Computed values

Calculations on the gas-phase dissociation Ta(O)H(OiPr)2⁺ (rearranged) → TaH(OiPr)2⁺ + O with ωB97M-V//ωB97X-D3(BJ) (remark: not checked against measurements) yield a dissociation energy at 0 K of 7.03 eV.

Calculations on the gas-phase dissociation FeBr2(CO)⁺ → FeBr2⁺ + CO with ωB97M-V//ωB97X-D3(BJ) (remark: not checked against measurements) yield a dissociation energy at 0 K of 1.09 eV.

Calculations on the gas-phase dissociation AlCl2(OH2)⁻ (in loosely held pieces) → AlCl(OH2)⁻ (as loosely held pieces) + Cl with ωB97M-V//ωB97X-D3(BJ) (remark: not checked against measurements) yield a dissociation energy at 0 K of 5.33 eV.

With ωB97M-V//ωB97X-D3(BJ), we obtain for the gas-phase dissociation GaMe2(OH2)⁻ (in loosely held pieces) → GaMe(OH2)⁻ (as loosely held pieces) + CH3 (remark: not checked against measurements) a dissociation energy at 0 K of 2.63 eV.

Calculations on the gas-phase dissociation TiCl3(NHtBu)⁺ → TiCl3 + NHtBu⁺ (rearranged) with ωB97M-V//ωB97X-D3(BJ) (remark: not checked against measurements; the ion is at best metastable) yield a dissociation energy at 0 K of -0.86 eV.

With ωB97M-V//ωB97X-D3(BJ), we obtain for the gas-phase dissociation AlMe(NMe2)2⁺ → Al(NMe2)2 + CH3⁺ (remark: not checked against measurements) a dissociation energy at 0 K of 5.94 eV.

With ωB97M-V//ωB97X-D3(BJ), we obtain for the gas-phase dissociation CH2=NH⁺ → CH2 + NH⁺ (parent molecule: methanimine) (remark: not checked against measurements; a ground state's spin is unsure) a dissociation energy at 0 K of 10.37 eV.

With ωB97M-V//ωB97X-D3(BJ), we obtain for loss of NH3 from gas-phase ScCl3(NH3)⁺ to form ScCl3⁺ (remark: not checked against measurements) a dissociation energy at 0 K of 2.29 eV.

Calculations on the gas-phase reaction POI⁻ → PI + O⁻ with ωB97M-V//ωB97X-D3(BJ) (remark: not checked against measurements) yield a dissociation energy at 0 K of 6.61 eV.

With ωB97M-V//ωB97X-D3(BJ), we obtain for the gas-phase dissociation CF3CH2CHF2⁻ (rearranged) → CF3CH2⁻ + CHF2 (parent molecule: 1,1,1,3,3-pentafluoropropane) (remark: not checked against measurements; the ion is at best metastable) a dissociation energy at 0 K of 2.16 eV.

Calculations on loss of neutral SiH3 from gas-phase Te(SiH3)⁺ to give Te⁺ with ωB97M-V//ωB97X-D3(BJ) (remark: not checked against measurements) yield a dissociation energy at 0 K of 3.15 eV.

Calculations on the gas-phase reaction SiF2ClI⁻ → SiFClI + F⁻ with ωB97M-V//ωB97X-D3(BJ) (remark: not checked against measurements) yield a dissociation energy at 0 K of 4.26 eV.

Calculations on the gas-phase dissociation AgCl(N2)⁻ (in loosely held pieces) → AgCl⁻ + N2 with ωB97M-V//ωB97X-D3(BJ) (remark: not checked against measurements) yield a dissociation energy at 0 K of 0.06 eV.

With ωB97M-V//ωB97X-D3(BJ), we obtain for the gas-phase dissociation TiCl(NH2)⁺ → TiCl⁺ + NH2 (remark: not checked against measurements) a dissociation energy at 0 K of 3.76 eV.

With ωB97M-V//ωB97X-D3(BJ), we obtain for the gas-phase dissociation NiCl2(SMe2)⁺ → NiCl2 + Me2S⁺ (remark: not checked against measurements; a ground state's spin is unsure; spin-contaminated) a dissociation energy at 0 K of 0.35 eV.

Calculations on the gas-phase dissociation SnMe(NH2)3⁺ → Sn(NH2)3⁺ + CH3 with ωB97M-V//ωB97X-D3(BJ) (remark: not checked against measurements; a structure keeps a stray imaginary mode) yield a dissociation energy at 0 K of 1.13 eV.